First-principles data

RuNi3Si4 [Pm] was studied in MACE-MPA-0 (machine-learned potential), where its isotropic shear modulus μ (Hill approximation) equals 82.66 GPa, its Young's modulus (Voigt–Reuss–Hill average) equals 213.4 GPa, its Poisson's ratio (Voigt–Reuss–Hill average) equals 0.291, its vL (polycrystal) equals 6.617 km/s, its aggregate shear-wave velocity VS equals 3.593 km/s and its elastic Debye temperature θD equals 512.5 K.

Within PET-OMat-S (machine-learned potential), Fe₂Co₃Ni₂ [No. 107] is found to have an isotropic shear modulus μ (Hill approximation) of 64.03 GPa, a Young's modulus (Voigt–Reuss–Hill average) of 170.6 GPa, an elastic stiffness coefficient c11 of 311.9 GPa, an elastic stiffness coefficient c12 of 59.38 GPa, an elastic stiffness coefficient c13 of 133.2 GPa and an elastic stiffness coefficient c33 of 253.1 GPa.

Within MACE-MPA-0 (machine-learned potential), ordered In₁.₅Al₀.₅O₃ [No. 146] is found to have an isotropic shear modulus μ (Hill approximation) of 75.53 GPa, a Young's modulus (Voigt–Reuss–Hill average) of 196.6 GPa, an elastic stiffness coefficient c11 of 295.7 GPa, an elastic stiffness coefficient c12 of 138.7 GPa, an elastic stiffness coefficient c13 of 100.5 GPa and an elastic stiffness coefficient c33 of 234.3 GPa.

Within MACE-MPA-0 (machine-learned potential), Ta3Nb3CN2 [P3m1] is found to have an isotropic shear modulus μ (Hill approximation) of 78.27 GPa, a Young's modulus (Voigt–Reuss–Hill average) of 214.1 GPa, an elastic stiffness coefficient c11 of 413.0 GPa, an elastic stiffness coefficient c12 of 174.3 GPa, an elastic stiffness coefficient c13 of 198.0 GPa and an elastic stiffness coefficient c33 of 470.9 GPa.

Within PET-MAD-S 1.6 (machine-learned potential), Y₄Te₂Se [No. 166] is found to have an isotropic shear modulus μ (Hill approximation) of 29.12 GPa, a Young's modulus (Voigt–Reuss–Hill average) of 74.58 GPa, an elastic stiffness coefficient c11 of 88.60 GPa, an elastic stiffness coefficient c12 of 27.69 GPa, an elastic stiffness coefficient c13 of 46.94 GPa and an elastic stiffness coefficient c33 of 95.48 GPa.

Within CHGNet 0.3.0 (machine-learned potential), Ru [No. 225] is found to have an isotropic shear modulus μ (Hill approximation) of 43.86 GPa, a Young's modulus (Voigt–Reuss–Hill average) of 125.1 GPa, an elastic stiffness coefficient c11 of 303.6 GPa, an elastic stiffness coefficient c12 of 273.9 GPa, an elastic stiffness coefficient c44 of 86.95 GPa and a Poisson's ratio (Voigt–Reuss–Hill average) of 0.426. When Ru (P63/mmc) is measured, the shear modulus is 175 GPa (298 K) and the Young's modulus is 414 GPa (static). When Ru (hcp, P63/mmc) is measured, the Poisson's ratio is 0.25.

rock-salt SiC [Fm-3m] was studied in GFN1-xTB (tight binding), where its isotropic shear modulus μ (Hill approximation) equals 203.2 GPa, its Young's modulus (Voigt–Reuss–Hill average) equals 475.1 GPa, its relative energy vs. the R-3m polymorph equals 644.1 meV/atom, its Poisson's ratio (Voigt–Reuss–Hill average) equals 0.169 and its vL (polycrystal) equals 11.90 km/s. In the lab, SiC (phase not stated) shows a Young's modulus of 470 GPa (293 K), a Poisson's ratio of 0.19 (298 K) and a longitudinal speed of sound of 12021 m/s (ceramic, direct sintered, density 3.147 g/cm3, ultrasonic). In the lab, SiC (α, P63mc) shows a shear modulus of 177 GPa (ceramic, sintered).

Within PBEsol, hexagonal CdTe is found to have an isotropic shear modulus μ (Hill approximation) of 13.60 GPa, a Young's modulus (Voigt–Reuss–Hill average) of 36.90 GPa, an elastic stiffness coefficient c11 of 63.16 GPa, an elastic stiffness coefficient c12 of 37.01 GPa and an elastic stiffness coefficient c13 of 28.98 GPa. Experimentally, CdTe (F-43m) has a shear modulus of 14.2 GPa and a Young's modulus of 38.4 GPa.

ordered Ga₀.₅In₀.₅Sb [No. 156] was studied in PBE, where its isotropic shear modulus μ (Hill approximation) equals 22.19 GPa, its Young's modulus (Voigt–Reuss–Hill average) equals 56.10 GPa, its elastic stiffness coefficient c11 equals 70.55 GPa, its elastic stiffness coefficient c12 equals 26.70 GPa, its elastic stiffness coefficient c13 equals 18.97 GPa and its elastic stiffness coefficient c33 equals 86.37 GPa.

Within PBE, ordered PbSe₀.₅Te₀.₅ [No. 166] is found to have an isotropic shear modulus μ (Hill approximation) of 25.57 GPa, a Young's modulus (Voigt–Reuss–Hill average) of 63.93 GPa, an elastic stiffness coefficient c11 of 75.07 GPa, an elastic stiffness coefficient c12 of 21.09 GPa, an elastic stiffness coefficient c13 of 32.07 GPa and an elastic stiffness coefficient c33 of 62.95 GPa.

Within PBE, Si3Sn [P-4m2] is found to have an isotropic shear modulus μ (Hill approximation) of 46.97 GPa, a Young's modulus (Voigt–Reuss–Hill average) of 115.2 GPa, an elastic stiffness coefficient c11 of 140.0 GPa, an elastic stiffness coefficient c12 of 23.53 GPa and an elastic stiffness coefficient c13 of 46.37 GPa.

NbW [Pm-3m] was studied in SevenNet-l3i5 (machine-learned potential), where its isotropic shear modulus μ (Hill approximation) equals 55.22 GPa, its Young's modulus (Voigt–Reuss–Hill average) equals 154.3 GPa and its relative energy vs. the Cmmm polymorph equals -41.99 meV/atom.